r²SCAN with HSE06 band edges gives oxygen-site nitrogen in cristobalite-type GeO2 in P4_12_12 (optimal growth conditions for forming the defect) a charge-state +1 formation energy (EF at the VB maximum) of 1.72 eV, a charge-state 0 formation energy (EF at the VB maximum) of 2.96 eV and a charge-state -1 formation energy (EF at the VB maximum) of 6.43 eV.
r²SCAN with HSE06 band edges predicts that a native copper interstitial in Na2CuH3 in Cmce (equilibrated with the crystal's decomposition phases) has a charge-state +1 formation energy (EF at the VB maximum) of 0.09 eV, a charge-state 0 formation energy (EF at the VB maximum) of 3.43 eV and a charge-state -1 formation energy (EF at the VB maximum) of 5.41 eV.
r²SCAN+rVV10 with HSE06 band edges gives germanium-site antimony in α-GeTe (optimal growth conditions for forming the defect) (remark: further charges may be stable) a charge-state +1 formation energy (EF at the VB maximum) of 0.32 eV and a charge-state 0 formation energy (EF at the VB maximum) of 1.05 eV.
r²SCAN+rVV10 with HSE06 band edges predicts that silver-site strontium in Ag2Al2Te3S in C2 (optimal growth conditions for forming the defect) has a charge-state +1 formation energy (EF at the VB maximum) of 0.77 eV, a charge-state 0 formation energy (EF at the VB maximum) of 2.87 eV and a charge-state -1 formation energy (EF at the VB maximum) of 4.62 eV.
r²SCAN with HSE06 band edges predicts that calcium-site lithium in orthorhombic perovskite CaZrS3 (optimal growth conditions for forming the defect) has a charge-state +1 formation energy (EF at the VB maximum) of 0.77 eV, a charge-state 0 formation energy (EF at the VB maximum) of 1.65 eV and a charge-state -1 formation energy (EF at the VB maximum) of 1.81 eV.
r²SCAN with HSE06 band edges predicts that a missing oxygen atom in SrAl2GeO6 in C2/c (8f site at (0.14, 0.21, 0.7), most favorable growth conditions for the defect) (remark: further charges may be stable) has a charge-state +2 formation energy (EF at the VB maximum) of -4.29 eV, a charge-state +1 formation energy (EF at the VB maximum) of -0.53 eV and a charge-state 0 formation energy (EF at the VB maximum) of 1.63 eV.
r²SCAN with HSE06 band edges predicts that Ca on Na's site in Na2Ca3Si6O16 in P-1 (site 2i at 0.1 0.37 0.02, in the growth that favours it most) has a charge-state +1 formation energy (EF at the VB maximum) of -3.84 eV.
r²SCAN with HSE06 band edges gives an yttrium-on-scandium antisite defect in Y3ScO6 in R-3 (Wyckoff position 3b at (0, 0, 0.5), most favourable chemical potential limit for the defect) a charge-state 0 formation energy (EF at the VB maximum) of 0.05 eV, a charge-state -1 formation energy (EF at the VB maximum) of 5.80 eV and a charge-state -2 formation energy (EF at the VB maximum) of 11.81 eV.